Simulation summary

* Ruddlesden-Popper Fe2O6Sr3 (No. 139): DFT (PBEsol) (remark: not the ground state) min. optical phonon freq. at Γ (imag. as negative) 88.06 1/cm
* Li2PRb (No. 166): PET-MAD-S 1.6 (machine-learned potential) min. optical phonon freq. at Γ (imag. as negative) 56.22 1/cm, average lattice thermal conductivity at 300 K 2.643 W/m·K, 300 K lattice thermal conductivity (LTC) transverse to the c axis 3.579 W/m·K, lattice thermal conductivity κL along c at 300 K 0.771 W/m·K, lattice thermal conductivity (κxx + κyy + κzz)/3 at 300 K with one isotope per element 2.735 W/m·K